Computed values

With HISS, we obtain for the (11-20) surface of Cr2TaNbC4 (chromium tantalum niobium carbide) in No. 166 (4.6 Å thick layer) a computed band gap of 0.0 eV.

Calculations on the Nb-Ir compound NbIr in No. 51 with HSE06 hybrid DFT yield a computed band gap of 0.0 eV. Experiment gives NbIr (phase not stated) a band gap of 0 eV (a metal, no gap).

Calculations on the cadmium oxide(001) surface in No. 225 (7.1 Å thick layer) with DFT-LDA yield a computed band gap of 0.0 eV. Experiment gives CdO (Fm-3m) an optical gap of 2.3 eV (undoped).

With r²SCAN+SOC, we obtain for BaRhAg2In4 in R-3m a computed band gap of 0.0 eV.